{"compound": "Ta2Si", "space_group": "I4/mcm", "system": "(111) top surface, current along [10-1], single crystal with fully diffuse surfaces", "method": "r2SCAN + a Boltzmann size-effect model", "remark": "not checked against measurements; its bulk resistivity comes from a calculation that missed its lab check", "thin-film resistivity at 295 K (5 nm thick) [μΩ cm]": 55.0, "thin-film resistivity at 295 K (10 nm thick) [μΩ cm]": 45.6, "thin-film resistivity at 295 K (20 nm thick) [μΩ cm]": 40.9}
{"compound": "β-WB", "system": "(010) single crystal, in-plane transport perpendicular to [001], fully diffuse surface scattering (p = 0)", "method": "r2SCAN + a Boltzmann size-effect model", "remark": "not checked against measurements; its bulk resistivity comes from a calculation that missed its lab check", "thin-film resistivity at 295 K (5 nm thick) [μΩ cm]": 25.2, "thin-film resistivity at 295 K (10 nm thick) [μΩ cm]": 20.9, "thin-film resistivity at 295 K (20 nm thick) [μΩ cm]": 18.7}
{"compound": "CrB-type TaB", "system": "J ∥ [001] on (010), single crystal, Fuchs-Sondheimer-type diffuse surfaces with p = 0", "method": "r2SCAN + a Boltzmann size-effect model", "remark": "not checked against measurements; its bulk resistivity comes from a calculation that missed its lab check", "thin-film resistivity at 295 K (5 nm thick) [μΩ cm]": 20.0, "thin-film resistivity at 295 K (10 nm thick) [μΩ cm]": 14.3, "thin-film resistivity at 295 K (20 nm thick) [μΩ cm]": 11.1}
{"compound": "ZnNiSb", "space_group": "#216", "system": "(111) single crystal, in-plane transport perpendicular to [10-1], fully diffuse surface scattering (p = 0)", "method": "r2SCAN + a Boltzmann size-effect model", "remark": "not checked against measurements; its bulk resistivity comes from a calculation that missed its lab check", "thin-film resistivity at 295 K (5 nm thick) [μΩ cm]": 19.3, "thin-film resistivity at 295 K (10 nm thick) [μΩ cm]": 13.4, "thin-film resistivity at 295 K (20 nm thick) [μΩ cm]": 10.3}
{"compound": "CoMo2B2", "space_group": "#71", "system": "single-crystalline, specularity parameter p = 0, average over crystal orientations", "method": "r2SCAN with spin–orbit coupling + a Boltzmann size-effect model", "remark": "not checked against measurements; its bulk resistivity comes from a calculation that missed its lab check", "thin-film resistivity at 295 K (5 nm thick) [μΩ cm]": 32.5, "thin-film resistivity at 295 K (10 nm thick) [μΩ cm]": 26.9, "thin-film resistivity at 295 K (20 nm thick) [μΩ cm]": 24.1, "thin-film resistivity at 295 K (50 nm thick) [μΩ cm]": 22.5}
{"compound": "D022 HfAl3", "space_group": "#139", "system": "(101)-oriented D0_22 single crystal, current direction [010], completely diffuse boundary scattering at the surfaces", "method": "r2SCAN + a Boltzmann size-effect model", "remark": "not checked against measurements; its bulk resistivity comes from a calculation that missed its lab check", "thin-film resistivity at 295 K (5 nm thick) [μΩ cm]": 28.6, "thin-film resistivity at 295 K (10 nm thick) [μΩ cm]": 19.4, "thin-film resistivity at 295 K (20 nm thick) [μΩ cm]": 14.2}
{"compound": "W2CoB2", "space_group": "Immm", "system": "(110) top surface, current along [1-11], single crystal with fully diffuse surfaces", "method": "r2SCAN + a Boltzmann size-effect model", "remark": "not checked against measurements; its bulk resistivity comes from a calculation that missed its lab check", "thin-film resistivity at 295 K (5 nm thick) [μΩ cm]": 34.0, "thin-film resistivity at 295 K (10 nm thick) [μΩ cm]": 27.4, "thin-film resistivity at 295 K (20 nm thick) [μΩ cm]": 24.1}
{"compound": "ThCr2Si2-type Co2ScSi2", "system": "(001) single crystal, in-plane transport perpendicular to [100], fully diffuse surface scattering (p = 0)", "method": "r2SCAN + a Boltzmann size-effect model", "remark": "not checked against measurements; its bulk resistivity comes from a calculation that missed its lab check", "thin-film resistivity at 295 K (5 nm thick) [μΩ cm]": 40.0, "thin-film resistivity at 295 K (10 nm thick) [μΩ cm]": 29.9, "thin-film resistivity at 295 K (20 nm thick) [μΩ cm]": 24.2}
{"compound": "alpha′-InAg3", "system": "(111) single crystal, in-plane transport perpendicular to [10-1], fully diffuse surface scattering (p = 0)", "method": "r2SCAN + a Boltzmann size-effect model", "remark": "not checked against measurements; its bulk resistivity comes from a calculation that missed its lab check", "thin-film resistivity at 295 K (5 nm thick) [μΩ cm]": 14.5, "thin-film resistivity at 295 K (10 nm thick) [μΩ cm]": 10.2, "thin-film resistivity at 295 K (20 nm thick) [μΩ cm]": 7.94}
{"compound": "PdIn", "space_group": "Pm-3m", "system": "(111) top surface, current along [10-1], single crystal with fully diffuse surfaces", "method": "r2SCAN + a Boltzmann size-effect model", "remark": "not checked against measurements; its bulk resistivity comes from a calculation that missed its lab check", "thin-film resistivity at 295 K (5 nm thick) [μΩ cm]": 19.3, "thin-film resistivity at 295 K (10 nm thick) [μΩ cm]": 14.7, "thin-film resistivity at 295 K (20 nm thick) [μΩ cm]": 12.3}
{"compound": "AlMgSi", "space_group": "#62", "system": "(010) single crystal, in-plane transport perpendicular to [100], fully diffuse surface scattering (p = 0)", "method": "r2SCAN + a Boltzmann size-effect model", "remark": "not checked against measurements; its bulk resistivity comes from a calculation that missed its lab check", "thin-film resistivity at 295 K (5 nm thick) [μΩ cm]": 27.8, "thin-film resistivity at 295 K (10 nm thick) [μΩ cm]": 19.8, "thin-film resistivity at 295 K (20 nm thick) [μΩ cm]": 15.1}
{"compound": "Ga2RuLi", "space_group": "#225", "system": "single-crystalline, specularity parameter p = 0, average over crystal orientations", "method": "r2SCAN with spin–orbit coupling + a Boltzmann size-effect model", "remark": "not checked against measurements; its bulk resistivity comes from a calculation that missed its lab check", "thin-film resistivity at 295 K (5 nm thick) [μΩ cm]": 32.4, "thin-film resistivity at 295 K (10 nm thick) [μΩ cm]": 27.9, "thin-film resistivity at 295 K (20 nm thick) [μΩ cm]": 25.7, "thin-film resistivity at 295 K (50 nm thick) [μΩ cm]": 24.5}
{"compound": "hexagonal PbPt", "system": "J ∥ [11-20] on (0001), single crystal, Fuchs-Sondheimer-type diffuse surfaces with p = 0", "method": "r2SCAN + a Boltzmann size-effect model", "remark": "not checked against measurements; its bulk resistivity comes from a calculation that missed its lab check", "thin-film resistivity at 295 K (5 nm thick) [μΩ cm]": 22.5, "thin-film resistivity at 295 K (10 nm thick) [μΩ cm]": 17.9, "thin-film resistivity at 295 K (20 nm thick) [μΩ cm]": 15.7}
{"compound": "L12 TiIr3", "space_group": "Pm-3m", "system": "(111) top surface, current along [10-1], single crystal with fully diffuse surfaces", "method": "r2SCAN + a Boltzmann size-effect model", "remark": "not checked against measurements; its bulk resistivity comes from a calculation that missed its lab check", "thin-film resistivity at 295 K (5 nm thick) [μΩ cm]": 20.7, "thin-film resistivity at 295 K (10 nm thick) [μΩ cm]": 16.7, "thin-film resistivity at 295 K (20 nm thick) [μΩ cm]": 14.6}
{"compound": "AlB2", "space_group": "P6/mmm", "system": "(10-11) top surface, current in that plane and perpendicular to [-12-10], single crystal with fully diffuse surfaces", "method": "r2SCAN + a Boltzmann size-effect model", "remark": "not checked against measurements; its bulk resistivity comes from a calculation that missed its lab check", "thin-film resistivity at 295 K (5 nm thick) [μΩ cm]": 9.47, "thin-film resistivity at 295 K (10 nm thick) [μΩ cm]": 6.80, "thin-film resistivity at 295 K (20 nm thick) [μΩ cm]": 5.29}
{"compound": "CrB-type NbB", "system": "J ∥ [100] on (011), single crystal, Fuchs-Sondheimer-type diffuse surfaces with p = 0", "method": "r2SCAN + a Boltzmann size-effect model", "remark": "not checked against measurements; its bulk resistivity comes from a calculation that missed its lab check", "thin-film resistivity at 295 K (5 nm thick) [μΩ cm]": 35.4, "thin-film resistivity at 295 K (10 nm thick) [μΩ cm]": 24.6, "thin-film resistivity at 295 K (20 nm thick) [μΩ cm]": 18.6}
{"compound": "NiAs-type IrSn", "space_group": "P63/mmc", "system": "(10-11) top surface, current along [-12-10], single crystal with fully diffuse surfaces", "method": "r2SCAN + a Boltzmann size-effect model", "remark": "not checked against measurements; its bulk resistivity comes from a calculation that missed its lab check", "thin-film resistivity at 295 K (5 nm thick) [μΩ cm]": 18.3, "thin-film resistivity at 295 K (10 nm thick) [μΩ cm]": 13.2, "thin-film resistivity at 295 K (20 nm thick) [μΩ cm]": 10.5}
{"compound": "TiB", "space_group": "#62", "system": "single-crystalline, specularity parameter p = 0, average over crystal orientations", "method": "RPBE + a Boltzmann size-effect model", "remark": "not checked against measurements; its bulk resistivity comes from a calculation that missed its lab check", "thin-film resistivity at 295 K (5 nm thick) [μΩ cm]": 33.6, "thin-film resistivity at 295 K (10 nm thick) [μΩ cm]": 26.8, "thin-film resistivity at 295 K (20 nm thick) [μΩ cm]": 23.3, "thin-film resistivity at 295 K (50 nm thick) [μΩ cm]": 21.3}
{"compound": "SnNi2Mg", "space_group": "#225", "system": "single-crystalline, specularity parameter p = 0, average over crystal orientations", "method": "r2SCAN + a Boltzmann size-effect model", "remark": "not checked against measurements; its bulk resistivity comes from a calculation that missed its lab check", "thin-film resistivity at 295 K (5 nm thick) [μΩ cm]": 17.3, "thin-film resistivity at 295 K (10 nm thick) [μΩ cm]": 13.2, "thin-film resistivity at 295 K (20 nm thick) [μΩ cm]": 10.9, "thin-film resistivity at 295 K (50 nm thick) [μΩ cm]": 9.40}
{"compound": "LuRh3B2", "space_group": "P6/mmm", "system": "averaged over orientations, single crystal with fully diffuse surfaces", "method": "RPBE + a Boltzmann size-effect model", "remark": "not checked against measurements; its bulk resistivity comes from a calculation that missed its lab check", "thin-film resistivity at 295 K (5 nm thick) [μΩ cm]": 100, "thin-film resistivity at 295 K (10 nm thick) [μΩ cm]": 84.2, "thin-film resistivity at 295 K (20 nm thick) [μΩ cm]": 76.1, "thin-film resistivity at 295 K (50 nm thick) [μΩ cm]": 71.6}
{"compound": "MnP-type NiSi", "system": "single-crystalline, specularity parameter p = 0, average over crystal orientations", "method": "RPBE + a Boltzmann size-effect model", "remark": "not checked against measurements; its bulk resistivity comes from a calculation that missed its lab check", "thin-film resistivity at 295 K (5 nm thick) [μΩ cm]": 22.5, "thin-film resistivity at 295 K (10 nm thick) [μΩ cm]": 16.5, "thin-film resistivity at 295 K (20 nm thick) [μΩ cm]": 13.3, "thin-film resistivity at 295 K (50 nm thick) [μΩ cm]": 11.4}
{"compound": "CrB-type CaSi", "space_group": "#63", "system": "single-crystalline, specularity parameter p = 0, average over crystal orientations", "method": "PBEsol + a Boltzmann size-effect model", "remark": "not checked against measurements; its bulk resistivity comes from a calculation that missed its lab check", "thin-film resistivity at 295 K (5 nm thick) [μΩ cm]": 66.4, "thin-film resistivity at 295 K (10 nm thick) [μΩ cm]": 51.6, "thin-film resistivity at 295 K (20 nm thick) [μΩ cm]": 43.7, "thin-film resistivity at 295 K (50 nm thick) [μΩ cm]": 39.1}
{"compound": "half-Heusler SnCuMg", "system": "(111) single crystal, in-plane transport perpendicular to [10-1], fully diffuse surface scattering (p = 0)", "method": "r2SCAN + a Boltzmann size-effect model", "remark": "not checked against measurements; its bulk resistivity comes from a calculation that missed its lab check", "thin-film resistivity at 295 K (5 nm thick) [μΩ cm]": 16.9, "thin-film resistivity at 295 K (10 nm thick) [μΩ cm]": 11.4, "thin-film resistivity at 295 K (20 nm thick) [μΩ cm]": 8.51}
{"compound": "Al2Ti", "space_group": "Cmmm", "system": "averaged over orientations, single crystal with fully diffuse surfaces, with the a axis shorter than b", "method": "r2SCAN + a Boltzmann size-effect model", "remark": "not checked against measurements; its bulk resistivity comes from a calculation that missed its lab check", "thin-film resistivity at 295 K (5 nm thick) [μΩ cm]": 35.4, "thin-film resistivity at 295 K (10 nm thick) [μΩ cm]": 26.4, "thin-film resistivity at 295 K (20 nm thick) [μΩ cm]": 21.5, "thin-film resistivity at 295 K (50 nm thick) [μΩ cm]": 18.6}